Calculated properties

1. amorphous Al2O3 film surface with an areal OH density of 7.2/nm², reaction O-H* + MoO2Br2 → O-MoO2Br* + HBr, 1.11 nm² cell: r2SCAN+rVV10 (remark: this method missed its lab check on barriers; includes a surface proton's move; one patch of a glass that a learned potential made; other bonds change too; the slab has a lower form) activation barrier (from the adsorbed state) 0.71 eV
2. hydroxylated m-ZrO2(-111) slab carrying 4.5 bridging OH per nm², reaction O-H* + Hf(MeCp)2Me2 → O-Hf(MeCp)Me2* + MeCpH (Hf(MeCp)2Me2 = dimethylbis(methylcyclopentadienyl)hafnium), 1.33 nm² cell: HSE06-D3(BJ)//r2SCAN+rVV10 (remark: r2SCAN+rVV10 missed its lab check on barriers; a lower path may exist) activation barrier (from the adsorbed state) 1.08 eV, transition-state energy (relative to the separated reactants) -0.28 eV
3. amorphous HfO2 film surface with an areal OH density of 6.7/nm², reaction OH* + BuNH2 → C4H10N* + H2O (BuNH2 = butylamine), 1.19 nm² cell: optB88-vdW//r2SCAN+rVV10 (remark: r2SCAN+rVV10 missed its lab check on barriers; one patch of a glass that a learned potential made) activation barrier (from the adsorbed state) 1.25 eV, transition-state energy (relative to the separated reactants) -0.26 eV
4. bare Ge(001)-(2×1) surface, biaxial strain +1.5%, reaction BH3(g) → BH2* + H* (dissociative adsorption) at the two atoms of one dimer (bare Ge and bare Ge), 2.64 nm² cell: r2SCAN+rVV10 (remark: this method missed its lab check on barriers) activation barrier (from the adsorbed state) 0.14 eV, transition-state energy (relative to the separated reactants) -1.37 eV
5. methylated amorphous SiO2 as a model for SiOCH, with 2.8 Si–CH3 nm⁻² and 1.4 OH nm⁻², reaction pyrrole → NC4H4* + H* (by N-H scission, opening one of the surface's Si-O bonds), 1.45 nm² cell: rev-vdW-DF2//r2SCAN+rVV10 (remark: r2SCAN+rVV10 missed its lab check on barriers; one patch of a glass that a learned potential made; the slab may have a lower form) activation barrier (from the adsorbed state) 2.03 eV, transition-state energy (relative to the separated reactants) 1.39 eV
6. TiN (100), bare, reaction Ru(chd)(CO)3 → Ru(chd)(CO)2* + CO* (Ru(chd)(CO)3 = tricarbonyl(1,3-cyclohexadiene)ruthenium) at a full inhibitor layer of butanal (bound by butanal → C4H7O* + ½ H2; 5.6 per nm²), less one molecule per cell,, 1.78 nm² cell: optB88-vdW//r2SCAN+rVV10 (remark: not checked against measurements; its electronic state is in doubt) activation barrier (from the adsorbed state) 1.90 eV
7. Si(111) with every top Si atom bearing a single H, etch step (*Si)SiH(OH)2 → *SiH + Si(OH)2(g) (Si(OH)2 leaving), 1.15 nm² cell: rev-vdW-DF2//r2SCAN+rVV10 (remark: r2SCAN+rVV10 missed its lab check on barriers) activation barrier 2.01 eV, reverse barrier (from the adsorbed products) 0.70 eV
8. bare α-MoO3(010), ligand transfer O* + SF4 → O-SF3* + F*, which hands F to a top Mo atom (originally bonded to 6 O), 1.29 nm² cell: r2SCAN+rVV10 (remark: not checked against measurements; a lower path may exist; the slab may be too thin) activation barrier (from the adsorbed state) 0.69 eV, transition-state energy (relative to the separated reactants) 0.31 eV, reverse barrier 0.08 eV, overall barrier (largest rise from any state to a later one) 0.69 eV
9. clean Ge0.875Sn0.125(001)-2×1, strained to the lattice of Ge (−1.9%), reaction AsH3(g) → AsH2* + H* (dissociative adsorption) at the two atoms of one dimer (bare Ge and bare Ge), 2.56 nm² cell: r2SCAN+rVV10 (remark: this method missed its lab check on barriers; one random arrangement of the alloy) activation barrier (from the adsorbed state) 0.71 eV, transition-state energy (relative to the separated reactants) -0.08 eV, reverse barrier 1.64 eV
10. organosilicate glass (SiCOH) with one methyl group to three Si (modelled as Si30C10O55H30), reaction Si-O + H2 → Si-H + H-O of one molecule with one Si-O bond, at the bond with the lowest transition state found: r2SCAN on r2SCAN+rVV10 geometries (remark: barely checked against measurements; the glass is a bond-switching model; probably about 0.2 eV too low, to judge by coupled cluster on molecules) activation barrier (from the molecule's lowest state beside the bond) 2.22 eV
11. pristine W(110), reaction [C4H3N]H* + MoCl5 → [C4H3N]MoCl4* + HCl at a full inhibitor layer of pyrrole (bound by pyrrole → C4H4N* + ½ H2; 4.7 per nm²), 1.48 nm² cell: rev-vdW-DF2//r2SCAN+rVV10 (remark: not checked against measurements; from a constrained structure, not a true saddle; the adsorbed precursor is ionized, so this holds only at about one per cell) activation barrier (from the adsorbed state) 1.40 eV
12. amorphous TiO2 with 4.1 OH per nm², reaction C5H13O2Si* + H* → C3H8 + C2H6O2Si* at a full inhibitor layer of trimethoxy(propyl)silane (bound by Si(nPr)(OMe)3 + H* → SiC5H13O2* + CH4O; 2.0 per nm²), 1.46 nm² cell: HSE06-D3(BJ)//r2SCAN+rVV10 (remark: r2SCAN+rVV10 missed its lab check on layers' densities and losses; a higher saddle may lie on the way; one patch of a glass that a learned potential made; other bonds change too) activation barrier 2.08 eV
13. clean Si(001)-2×1, with one C atom just under the site, reaction Si2H6(g) → Si2H5* + H* (dissociative adsorption) at the two atoms of one dimer (bare Si and bare Si), 2.36 nm² cell: RPBE//r2SCAN+rVV10 (remark: r2SCAN+rVV10 missed its lab check on barriers) activation barrier (from the adsorbed state) 0.06 eV, transition-state energy (relative to the separated reactants) 0.23 eV, reverse barrier 1.95 eV, overall barrier (largest rise from any state to a later one) 0.23 eV
14. 0.25 ML O(hcp)/Ru(0001) in the (2×2) phase, reaction MoF6 → MoF5* + F*, 1.01 nm² cell: r2SCAN+rVV10 (remark: this method missed its lab check on barriers) activation barrier (from the adsorbed state) 0.05 eV, transition-state energy (relative to the separated reactants) -1.23 eV
15. Ta(110) with 3.3×10¹⁴ Cl/cm² on its terrace, etch step *TaCl + *Cl → TaCl2(g) (the Ta is an adatom, and takes Cl from the terrace), 1.23 nm² cell: rev-vdW-DF2//r2SCAN+rVV10 (remark: not checked against measurements) activation barrier 0.34 eV, reverse barrier (from the adsorbed products) 0.49 eV
16. (0001)-oriented β-Si3N4 covered by NH2 and NH species at respective areal densities of 6.0 and 6.0 per nm², etch step (*N)2(*NH)TiF + HF(g) + H2O(g) → (*N)2TiF2···*NH2 + H2O(g) (HF adding across the Ti-N back bond (to *NH), with H2O as the proton's relay; Ti in place of the reacting Si atom), 1.50 nm² cell: RPBE//r2SCAN+rVV10 (remark: r2SCAN+rVV10 missed its lab check on barriers; a lower path may exist) activation barrier (from the adsorbed state) 1.29 eV, transition-state energy (relative to the separated reactants) 0.56 eV, reverse barrier (from the adsorbed products) 0.46 eV